{"compound": "Ni3MgLa2P4", "space_group": "P-4m2, #115", "method": "r²SCAN", "unscreened plasma energy of free electrons [eV]": 2.68, "least unscreened plasma energy over polarisations [eV]": 2.34, "lowest plasmon [eV]": 16.34, "sunlight absorbed by an opaque piece [%]": 52, "daylight through a 10 nm film [%]": 31, "width of hyperbolic range [eV]": 0.00}
{"compound": "Rb2LiCrCl6", "space_group": "P-3m1", "method": "r2SCAN+U+rVV10", "mean spins with what they induce (Cr) [μB]": 3}
{"compound": "Ag2AtF·H2O", "space_group": "P2_1, #4", "method": "r2SCAN shifted to the HSE06 gap+SOC", "theoretical onset above band gap [eV]": 0.01, "onset of direct absorption at 10 per μm [eV]": 2.04, "direct absorption at 589 nm [per μm]": 12, "efficiency of an ideal solar cell 0.5 μm thick by direct absorption [%]": 31.7}
{"compound": "Co4LaBaAs4", "space_group": "P4/mmm, #123", "method": "r²SCAN", "plasma frequency [eV]": 3.31, "rms Fermi velocity [×10⁵ m/s]": 3.74, "resistivity times mean free path [×10⁻¹⁶ Ω m²]": 17.8, "lowest plasma frequency [eV]": 1.70, "highest plasma frequency [eV]": 3.88, "resistivity times mean free path along best axis [×10⁻¹⁶ Ω m²]": 13.4}
{"compound": "TaGaBaO5", "space_group": "C2/c, #15", "method": "HSE", "theoretical band gap [eV]": 5.03}
{"compound": "SnBa2Te4", "space_group": "P2_1/c, #14", "method": "r2SCAN+rVV10", "volume [Å³/atom]": 39.1}
{"compound": "CsAg2Sc3Se6", "space_group": "C2/m", "method": "r2SCAN+rVV10", "volume [Å³/atom]": 25.7}
{"compound": "Sr2Cs3Cl7", "space_group": "I4/mmm, #139", "method": "r2SCAN+rVV10", "mean Bader basin volume (Cs) [Å³]": 41.7, "mean Bader basin volume (Sr) [Å³]": 17.6, "mean Bader basin volume (Cl) [Å³]": 37.9}
{"compound": "In2Mg3Sr", "space_group": "C2/m, #12", "method": "r²SCAN", "elastic constant (C44) [GPa]": 24.4, "elastic constant (C55) [GPa]": 22.5, "elastic constant (C66) [GPa]": 29.8, "elastic constant (C15) [GPa]": -9.1, "elastic constant (C25) [GPa]": 3.0, "elastic constant (C35) [GPa]": 0.8}
{"compound": "Y4Ag", "space_group": "I4/mmm", "method": "r²SCAN", "magnetic moment [μB/atom]": 0.00}
{"compound": "MgTiNiPt", "space_group": "F-43m", "method": "r²SCAN", "remark": "metallic, and in good metals electrons carry most of the heat", "bulk over shear modulus": 3.01, "longitudinal sound speed [km/s]": 4.91, "transverse sound speed [km/s]": 2.36, "mean sound speed [km/s]": 2.65, "Debye temperature [K]": 323, "minimum lattice thermal conductivity [W/(m K)]": 0.90}
{"compound": "ThBa2Li2S5", "space_group": "C2/m, #12", "method": "HSE", "theoretical least direct gap [eV]": 2.93, "theoretical band gap with spin-orbit coupling [eV]": 2.65, "theoretical least direct gap with spin-orbit coupling [eV]": 2.93}
{"compound": "BeZnSe2", "space_group": "Pmn2_1, #31", "method": "HSE", "theoretical band gap [eV]": 3.43}
{"compound": "YTaIr2Sb2", "space_group": "Pmn21", "method": "r2SCAN+SOC", "r2SCAN gap with the coupling [eV]": 0.87}
{"compound": "LaPd4S2", "space_group": "P42/mnm", "method": "r²SCAN", "permittivity at 633 nm (ε1)": 6.3, "permittivity at 633 nm (ε2)": 21}
{"compound": "Ti2ScLi3S6", "space_group": "P-1, #2", "method": "r²SCAN", "electrons per atom (filled shells, Sc 3d)": 1.7, "electrons per atom (filled shells, Ti 3d)": 2.7, "band centre from the valence band top (filled shells, Ti 3d) [eV]": -2.93, "electrons per atom (filled shells, S 3p)": 4.9, "band centre from the valence band top (filled shells, S 3p) [eV]": -3.78}
{"compound": "PtMgLa", "space_group": "Pnma, #62", "method": "r²SCAN", "plasma frequency [eV]": 3.28, "rms Fermi velocity [×10⁵ m/s]": 3.92, "resistivity times mean free path [×10⁻¹⁶ Ω m²]": 19.3, "lowest plasma frequency [eV]": 2.51, "highest plasma frequency [eV]": 3.88, "resistivity times mean free path along best axis [×10⁻¹⁶ Ω m²]": 13.5}
{"compound": "La2C3N6", "space_group": "C2/m, #12", "method": "HSE", "theoretical band gap [eV]": 3.80}
{"compound": "AlCu2TeSe2", "space_group": "Cmc2_1, #36", "method": "r²SCAN", "volume [Å³/atom]": 22.9}
{"compound": "Ag3PdBa4", "space_group": "Pmm2, #25", "method": "r²SCAN", "remark": "metallic, and in good metals electrons carry most of the heat", "bulk over shear modulus": 2.13, "longitudinal sound speed [km/s]": 2.65, "transverse sound speed [km/s]": 1.42, "mean sound speed [km/s]": 1.59, "Debye temperature [K]": 145, "minimum lattice thermal conductivity [W/(m K)]": 0.29}
{"compound": "Ba2Al", "space_group": "I4/mmm", "method": "r2SCAN+rVV10", "interband ε2 (3 eV)": 5.7, "interband ε2 (5 eV)": 3.0}
{"compound": "YCaSr2Te4", "space_group": "P2/m, #10", "method": "r2SCAN+rVV10", "unscreened plasma energy of free electrons [eV]": 2.99, "least unscreened plasma energy over polarisations [eV]": 2.85, "lowest plasmon [eV]": 1.26, "width of clear window above plasmon [eV]": 1.68, "sunlight absorbed by an opaque piece [%]": 74, "daylight through a 10 nm film [%]": 88}
{"compound": "CrLaAsO", "space_group": "P4/nmm, #129", "method": "r²SCAN", "field gradient Vzz (O) [×10²¹ V/m²]": 0.86, "field gradient's asymmetry (O)": 0.00, "quadrupole coupling size (O) [MHz]": 0.535, "highest NQR line (O) [MHz]": 0.160}
{"compound": "Al13Mo2", "space_group": "P-1, #2", "method": "r²SCAN", "field gradient Vzz (Mo) [×10²¹ V/m²]": 4.34, "field gradient's asymmetry (Mo)": 0.81, "quadrupole coupling size (Mo) [MHz]": 2.31, "highest NQR line (Mo) [MHz]": 0.630}